DFT results

AuMn2N [R-3m] by GGA-PBEsol => density of states within about 0.4 eV of the Fermi energy 0.601 states/eV per atom, spin polarisation in the vicinity of the Fermi level -38.75 %, maximum local spin moment 2.098 μB